{"formula": "Al2Cl5F", "case": "nanosheet", "xc": "r2SCAN", "highest zone-centre vibration of the computed cell [cm⁻¹]": 546.3}
{"formula": "ordered GaP0.2As0.8", "sg": "R3m, no. 160", "xc": "PBEsol", "lattice constant a [Å]": 3.971, "lattice constant c [Å]": 48.63}
{"formula": "(001)-oriented orthorhombic PtSi surface", "case": "5.9 Å thin film", "xc": "PBEsol", "surface energy [J/m2]": 1.69}
{"formula": "C", "case": "substitutional B dopant in a sheet, site fraction 1/32", "xc": "PBEsol", "remark": "doubtful", "net spin moment of the cell [μB]": 0.500}
{"formula": "(11-20)-oriented NbP surface", "sg": "P-6m2, no. 187", "case": "4.9 Å thin film", "xc": "PBEsol", "density of states within about 0.2 eV of the Fermi level [states/eV per atom]": 1.036}
{"formula": "Cs2SnCl6", "sg": "Fm-3m", "case": "neutral Cl vacancy, 36-atom cell, from the pure elements", "xc": "LDA", "defect formation energy [eV]": 2.52}
{"formula": "ordered Hf0.5Zr0.5GeO4", "sg": "I-4, no. 82", "case": "P at the O position (site 1 of 2), site fraction 1/16", "xc": "PBE+rVV10L", "net spin moment of the cell [μB]": 1, "largest spin moment on one atom [μB]": 0.127}
{"formula": "2H-SiC", "sg": "P63mc", "case": "(10-10) surface, 8.0 Å film, hydrogen-capped", "xc": "r2SCAN", "calculated band gap [eV]": 3.39, "expt.": "bulk SiC (2H, P63mc): band gap 3.2 eV"}
{"formula": "PtTe", "case": "(10-10) slab, around 7 angstroms thick, outermost tellurium swapped out for selenium", "xc": "SCAN", "work function [eV]": 5.33}
{"formula": "Y3In3AlGaN8", "sg": "Cm, no. 8", "xc": "LDA", "mean electron mass [m_e]": 0.18}
{"formula": "zinc-blende GaP", "sg": "F-43m", "case": "(110) surface, 9.6 Å film", "xc": "PBE+D4", "electron affinity [eV]": 4.38, "expt.": "electron affinity 3.45 eV (single crystal, (110) face, cleaved surface, approximate preliminary value, photoemission)"}
{"formula": "Ge5Si7", "sg": "P3m1", "case": "Ga substituting for Si (site 6 of 7), 1 in 21", "xc": "SevenNet-l3i5 (machine-learned potential)", "substitution energy [eV]": 0.08}
{"formula": "TaMo3Se8", "sg": "Cm, no. 8", "xc": "vdW-DF-C09", "remark": "doubtful: it includes the strain energy of another functional's geometry", "energy of formation [eV/atom]": -0.70}
{"formula": "(100)-oriented rutile GeO2 surface", "sg": "P42/mnm, no. 136", "case": "4.4 Å thin film", "xc": "PBE+D3(BJ)", "ionization energy [eV]": 8.57}
{"formula": "(110)-oriented thortveitite-type In2Si2O7 surface", "case": "5.2 Å thin film", "xc": "PBE", "calculated band gap [eV]": 1.99}
{"formula": "(110)-oriented RuAl2 surface", "sg": "I4/mmm, no. 139", "case": "4.4 Å thin film", "xc": "PBEsol", "work function [eV]": 4.60}
{"formula": "cubic ZrC", "xc": "MACE-MPA-0 (machine-learned potential)", "longitudinal speed of sound in a polycrystal [km/s]": 9.022, "transverse speed of sound in a polycrystal [km/s]": 5.383, "elastic Debye temperature [K]": 750.2, "expt.": "longitudinal speed of sound 8.24 km/s (298 K), Debye temperature 700 K (from elastic constants, per gram-atom of alloy)"}
{"formula": "Ag5PS4ICl", "sg": "Pm, no. 6", "xc": "WC", "remark": "doubtful: it includes the strain energy of another functional's geometry", "energy of mixing from Ag5PS4Cl2 and Ag5PS4I2 in the Amm2 structure [meV/atom]": -4.371}
{"formula": "ordered Cd0.75Zn0.25Se", "sg": "Pc, no. 7", "xc": "PBEsol", "volume [Å³/atom]": 26.7}
{"formula": "cubic BaZrO3", "sg": "Pm-3m, no. 221", "case": "As at the O position, 16.7% As substitution", "xc": "BLYP", "calculated widest gap near the Fermi level [eV]": 0.743, "calculated gap between filled and empty levels [eV]": 0.000, "expt.": "undoped BaZrO3 (cubic perovskite, Pm-3m): band gap 5.33 eV"}
{"formula": "ordered NiGe0.5Si0.5", "sg": "Pmc21, no. 26", "xc": "SevenNet-0 (machine-learned potential)", "bulk modulus [GPa]": 148}
{"formula": "(010)-oriented Be3Zn3S4Se2 surface", "sg": "Cm, no. 8", "case": "16.8 Å thin film", "xc": "PBE", "electron affinity [eV]": 3.33}
{"formula": "ordered Al1.5Ga0.5O3", "sg": "Cm, no. 8", "case": "N at the O position (site 3 of 6), site fraction 1/24", "xc": "PBEsol", "substitution energy [eV]": 5.61}
{"formula": "CdCu3O4", "sg": "P3m1", "case": "neutral O vacancy (site 3 of 4), 32-atom cell", "xc": "r2SCAN", "density of states within about 0.4 eV of the Fermi level [states/eV per atom]": 0.772}
{"formula": "Nb5Se2S2", "sg": "C2/m, no. 12", "xc": "LAK", "density of states within about 0.4 eV of the Fermi level [states/eV per atom]": 0.457}
{"formula": "δ-Ni2Al3", "sg": "P-3m1", "xc": "PBE", "energy of formation [eV/atom]": -0.62, "expt.": "formation enthalpy -67.5 kcal/mol (298 K)"}
{"formula": "ordered Hf0.5Ti0.5O2", "sg": "C2, no. 5", "xc": "HSEsol", "calculated band gap [eV]": 3.97, "expt.": "Hf0.5Ti0.5O2 (orthorhombic, Pbcn): optical gap 3.42 eV (film, annealed, indirect allowed transition, XPS Hf:Ti 0.38:0.62, optical absorption)"}
{"formula": "In2GaAl2P5", "sg": "R3m", "case": "(11-20) surface, 8.0 Å film", "xc": "PBE", "ionization energy [eV]": 5.37}
{"formula": "(110)-oriented Cd2ZnTe3 surface", "sg": "Cmc21, no. 36", "case": "4.4 Å thin film", "xc": "HSE06@PBE", "calculated smallest direct gap [eV]": 3.196}
{"formula": "(100)-oriented AgAl3 surface", "sg": "C2/m, no. 12", "case": "14.3 Å thin film", "xc": "PBE", "mean distance to the nearest neighbour [Å]": 2.794, "distance between the film's outermost nuclei [Å]": 11.99, "shortest distance between two atoms [Å]": 2.788}
{"formula": "theta-CuGa2", "sg": "P4/mmm, no. 123", "case": "Pt at the Cu position, site fraction 1/8", "xc": "PBE", "density of states within about 0.4 eV of the Fermi level [states/eV per atom]": 0.258}
{"formula": "ZnGeO3 ilmenite", "xc": "rigid-ion Morse (force field)", "volume [Å³/atom]": 9.7}